Computed values

Fe-Cu-Ni compound FeCuNi<sub>3</sub> in Imm2 by HSE03 → density of states N(E) averaged over approximately E<sub>F</sub> ± 0.2 eV 0.366 states/eV per atom, spin polarization P close to the Fermi level -43.88 %, largest local spin magnetic moment μ<sub>spin</sub> 3.298 Bohr magnetons
Mn-Fe compound Mn<sub>4</sub>Fe in I4/m by r²SCAN-L → density of states N(E) averaged over approximately E<sub>F</sub> ± 0.2 eV 1.257 states/eV per atom, spin polarization P close to the Fermi level 54.48 %, largest local spin magnetic moment μ<sub>spin</sub> 2.068 Bohr magnetons